First-principles data

compound & space group & method & compression modulus [GPa] \\
\hline
GeSi11 & Pmm2 & GFN1-xTB (tight binding) & 83 \\
InAlTe3 & Cc & PET-MAD-S 1.6 (machine-learned potential) & 22 \\
AlGa2BAs4 & P3m1 & HSE06 & 82 \\
SrIr2As2 & I4/mmm & PET-OMAD-S (machine-learned potential) & 84 \\